Computed values

formula & space group & case & method & result \\
\hline
Nb2Rh2GaBi & I-42d & - & HSE12s & computed band gap 1.1 eV \\
FeNi$_{2}$S$_{4}$ & C2/m & on the lattice of FeV2S4 & PBEsol & magnetic moment 0.1 μB per atom \\